Simulation summary

According to r²SCAN, GaZnPd2Sr2 (Ibam, orthorhombic) has a L* of 83, a redness (a*) of -2, a CIE b* of 11 and a CIELAB chroma C* of 11.
At the r²SCAN level, In2Mg2SrBa (P-3m1, trigonal) shows a L* of 75, a redness (a*) of 5, a CIE b* of 0.00 and a CIELAB chroma C* of 5.
According to r²SCAN, NiSi4P4 (P1, triclinic) has a L* of 72, a redness (a*) of -1, a CIE b* of 0.00 and a CIELAB chroma C* of 1.
According to r2SCAN+rVV10, Sn3Sb (C222, orthorhombic) has a L* of 93, a redness (a*) of 0.00, a CIE b* of 1 and a CIELAB chroma C* of 1.
According to r²SCAN, SrMg2Zn9 (R-3m) has a L* of 88, a redness (a*) of -1, a CIE b* of -2 and a CIELAB chroma C* of 2.
According to r²SCAN, CuPdCaSi2 (I-4m2, tetragonal) has a L* of 77, a redness (a*) of 5, a CIE b* of 15 and a CIELAB chroma C* of 16.
According to r²SCAN, AlAg3Ca2 (P6_3/mmc, hexagonal) has a L* of 87, a redness (a*) of -1, a CIE b* of 5 and a CIELAB chroma C* of 5.
According to r²SCAN, Pd2MnIn (Fm-3m) has a L* of 73, a redness (a*) of 6, a CIE b* of 6 and a CIELAB chroma C* of 9.
At the r²SCAN level, Fe5Hf4Sc (P4/mmm, tetragonal) shows a L* of 76, a redness (a*) of 3, a CIE b* of 0.00 and a CIELAB chroma C* of 3.
According to r²SCAN, Al2CuLa8 (C2/m, monoclinic) has a L* of 85, a redness (a*) of 0.00, a CIE b* of 0.00 and a CIELAB chroma C* of 0.00.
At the r²SCAN level, V3CP (Cmcm, orthorhombic) shows a L* of 80, a redness (a*) of 0.00, a CIE b* of 7 and a CIELAB chroma C* of 7.
At the r²SCAN level, AlNbTa6 (Cmmm, orthorhombic) shows a L* of 81, a redness (a*) of 0.00, a CIE b* of 8 and a CIELAB chroma C* of 8.
According to r²SCAN, GaNbZr2 (P4/mmm, tetragonal) has a L* of 80, a redness (a*) of 1, a CIE b* of 1 and a CIELAB chroma C* of 1.
At the r2SCAN+rVV10 level, PdY8Te4Se3 (R-3m, rhombohedral) shows a L* of 59, a redness (a*) of 8, a CIE b* of 4 and a CIELAB chroma C* of 9.
At the r²SCAN level, trinickel silicide (P6_3/mmc, hexagonal) shows a L* of 81, a redness (a*) of 2, a CIE b* of 3 and a CIELAB chroma C* of 3.
At the r²SCAN level, Zr4InSiC2 (P-6m2) shows a L* of 76, a redness (a*) of 1, a CIE b* of 5 and a CIELAB chroma C* of 5.
At the r²SCAN level, SnRu2Mg (P4/mmm, tetragonal) shows a L* of 70, a redness (a*) of -6, a CIE b* of -10 and a CIELAB chroma C* of 11.
According to r²SCAN, SrMgPdGa2 (Imm2) has a L* of 83, a redness (a*) of -4, a CIE b* of 4 and a CIELAB chroma C* of 5.
At the r²SCAN level, In3Ni2Mg8 (Cmmm, orthorhombic) shows a L* of 87, a redness (a*) of 0.00, a CIE b* of 0.00 and a CIELAB chroma C* of 0.00.
According to r2SCAN+rVV10, Pt3Cu3Te8 (R-3m, rhombohedral) has a L* of 76, a redness (a*) of -3, a CIE b* of 2 and a CIELAB chroma C* of 4.
According to r²SCAN, δ-Al3Pd2 (P-3m1, trigonal) has a L* of 77, a redness (a*) of -2, a CIE b* of 14 and a CIELAB chroma C* of 14.
At the r2SCAN+rVV10 level, ZnRbSbTe3 (Cmcm, orthorhombic) shows a L* of 73, a redness (a*) of -4, a CIE b* of 5 and a CIELAB chroma C* of 6.
At the r²SCAN level, ZnNiHf (P-62m, hexagonal) shows a L* of 80, a redness (a*) of -1, a CIE b* of -1 and a CIELAB chroma C* of 2.
At the r²SCAN level, NbCu2Zn (P4/mmm) shows a L* of 76, a redness (a*) of 5, a CIE b* of -1 and a CIELAB chroma C* of 5.
According to r²SCAN, CaTi2Rh2 (I4/mmm) has a L* of 72, a redness (a*) of 5, a CIE b* of 0.00 and a CIELAB chroma C* of 5.
According to r²SCAN, IrNiCrV (Pmmm, orthorhombic) has a L* of 85, a redness (a*) of 0.00, a CIE b* of -1 and a CIELAB chroma C* of 1.
At the r²SCAN level, Fe3Mn (Imm2, orthorhombic) shows a L* of 78, a redness (a*) of -1, a CIE b* of 1 and a CIELAB chroma C* of 1.
According to r²SCAN, BaAgIn4 (Cmcm) has a L* of 87, a redness (a*) of 1, a CIE b* of 3 and a CIELAB chroma C* of 3.
According to r²SCAN, SnGaZr (Cmcm, orthorhombic) has a L* of 79, a redness (a*) of 0.00, a CIE b* of 2 and a CIELAB chroma C* of 2.
At the r²SCAN level, Sn4PdNi (P4/mmm, tetragonal) shows a L* of 85, a redness (a*) of 0.00, a CIE b* of 4 and a CIELAB chroma C* of 4.
At the r2SCAN+rVV10 level, Y8GeTe4S3 (R-3m, rhombohedral) shows a L* of 64, a redness (a*) of 4, a CIE b* of 7 and a CIELAB chroma C* of 8.
According to r²SCAN, Al4Pt2NiLa (R-3m, rhombohedral) has a L* of 73, a redness (a*) of 4, a CIE b* of 0.00 and a CIELAB chroma C* of 4.